Computed values

| crystal | system | theory | remark | log10 of the reaction probability per collision from the gas (300 °C, if the layer doesn't block it) |
|---|---|---|---|---|
| Rh(Me-amd)(CO)2* → Rh(CH3NC(CH3)NCH2)(CO)2* + H* over Rh(111) at 10.2 preadsorbed O per nm² | 1.57 nm² cell, Me-amd: N,N'-dimethylacetamidinate | harmonic transition-state theory on rev-vdW-DF2 | this method missed its lab check on clean surfaces' barriers; any barrier to entering the layer is left out; may be too fast, as any rise to the separated fragments isn't counted | 0.0 |
| the reaction Ni(CH2CHCH2)2* → Ni(CH2CHCH2)(CH2CCH2)* + H* on Ni-terminated δ-Ni2Si(100) (axes b < a < c) precovered with 6.7 CH3 per nm² | 1.05 nm² cell | harmonic transition-state theory on RPBE//rev-vdW-DF2 | the layer rearranges into a higher form than its reference, and a lower one may exist; may be too fast, as any rise to the separated fragments isn't counted | -22.7 |
| reaction Mo(CH2CHCH2)Cp(CO)2* → Mo(cyclo[CCHCHCHCH])(CH2CHCH2)(CO)2* + H* on Mo(321) precovered with 1.8 CH2CHCH2 per nm² | slab area 1.67 × 10⁻¹⁴ cm² per cell | harmonic transition-state theory on rev-vdW-DF2 | this method missed its lab check on clean surfaces' barriers; the layer rearranges into a higher form than its reference, and a lower one may exist; the search may have missed a lower arrangement of the layer; may be too fast, as any rise to the separated fragments isn't counted | 0.0 |
| dissociation of adsorbed HCOOH to adsorbed COOH and H on Ir(111) with 1.9 preadsorbed acetylacetonate ligands per nm² | 1.61 nm² cell, acac: acetylacetonate | harmonic transition-state theory on rev-vdW-DF2 | this method missed its lab check on clean surfaces' barriers; any barrier to entering the layer is left out | -2.4 |